Computed values

crystal	space group	system	method	remark	result
interstitial N at the Σ5 (210)[001] symmetric tilt grain boundary in fcc Cu	-	0.14 nm² of boundary per N atom, tensile test along the boundary normal at T = 0 K, in-plane lattice constants held fixed, 30-site bicrystal, shortest in-plane dimension 3.6 Å, boundary separation 12 Å	GGA-PBEsol	not checked against measurements; a rearranged structure's, as it gave way in part first, so it may depend much on the loading steps; usually a few % past an instability	ideal tensile strength (the highest normal stress) 17.7 GPa
ZrN	Fm-3m, #225	[111] tensile test at a constant confining pressure of 4 GPa, other stresses relaxed, stress and strain measured from the hydrostatically compressed state	GGA-PBEsol	not checked against measurements; in r2SCAN an instability sets in before the peak	ideal tensile strength (first peak of the true stress) 98.5 GPa; engineering tensile strain at the peak stress 42.5 %
AlAs	F-43m, #216	constant hydrostatic P = −2 GPa, tension ∥ [111], other σ<sub>ij</sub> relaxed, σ and ε referenced to the state under P alone	RPBE	not checked against measurements	ideal tensile strength (first peak of the true stress) 9.80 GPa; engineering tensile strain at the peak stress 15 %
perfect crystal of hcp Ru	-	normal tension on (21-30) at 0 K, lateral lattice clamped, no shear, smallest repeating cell (slip-free)	GGA-PBEsol	not checked against measurements	ideal tensile strength (the highest normal stress) 48.1 GPa
Pb replacing Au at the Σ7 (321)[-111] symmetrical tilt grain boundary in face-centred cubic Au	-	0.32 nm² of boundary per Pb atom, tensile test along the boundary normal at T = 0 K, in-plane lattice constants held fixed, 44-site bicrystal, shortest in-plane dimension 5.1 Å, boundary separation 12 Å	RPBE	not checked against measurements; a rearranged structure's, as its atoms slid first; usually a few % past an instability	ideal tensile strength (the highest normal stress) 5.1 GPa
Mo	Im-3m	ordered alloy with Al on 1 of 16 Mo sites, neutral Mo15Al cell of symmetry Pm-3m, in tension along [100], other stresses relaxed	RPBE	not checked against measurements; earlier instabilities weren't tested	ideal tensile strength (first peak of the true stress) 23.5 GPa; engineering tensile strain at the peak stress 12.5 %; change in the ideal tensile strength from the pure host's -14.3 %